Al2InTi3 (P4/mmm), (1 1 0) slab, slab thickness = 6.1 Å | PET-OMat-S (machine-learned potential) | surface energy per unit area: 1.44 J m-2
InSbTe2 (R-3m), (10-10) slab, slab thickness = 3.8 Å | WC (remark: doubtful: it includes the strain energy of another functional's geometry) | surface energy per unit area: 0.46 J m-2
Mo2Nb (I4/mmm), (0 0 1) slab, slab thickness = 14.3 Å | HSE (remark: doubtful: it includes the strain energy of another functional's geometry) | surface energy per unit area: 4.21 J m-2
PtCo4Ir (P-3m1), (10-10) slab, slab thickness = 6.8 Å | PET-OMat-S (machine-learned potential) | surface energy per unit area: 2.27 J m-2